Computed values

compound & space group & method & result \\
\hline
rubidium silver oxide (RbAgO$_2$) & Cmcm & HSE06 & computed direct gap E$_g$^dir 3.15 eV \\
LiNbO3-type NiPbO$_3$ & - & r²SCAN+U+rVV10 & volumetric mass density 8.91 g/cm^3; energy above the convex hull of competing phases -21 meV per atom \\